Simulation summary

crystal & case & functional & remark & result \\
\hline
α-quartz SiO$_2$ & B interstitial, lowest-energy configuration for each charge state & DFT-HSE06 & a doubtful state; energies and stresses disagree on it; not checked against measurements & pressure derivative of the (+3/+1) level position above the valence-band maximum 107 meV/GPa; pressure coefficient of E$_C$ − ε(+3/+1) -2 meV/GPa \\
hexagonal La$_2$O$_3$ & complex formed by a missing La atom and a F dopant on an O site, lowest-energy configuration for each charge state & DFT-HSE06 & an unsure charge correction; not checked against measurements & pressure derivative of the (-2/-3) level position above the valence-band maximum 12 meV/GPa; pressure coefficient of E$_C$ − ε(-2/-3) -7 meV/GPa \\
rhombohedral LaAlO$_3$ & missing La atom, lowest-energy configuration for each charge state & HSEsol & rough, as the host's stress is far from linear; not checked against measurements & pressure derivative of the (-1/-2) level position above the valence-band maximum 0 meV/GPa; pressure coefficient of E$_C$ − ε(-1/-2) -11 meV/GPa \\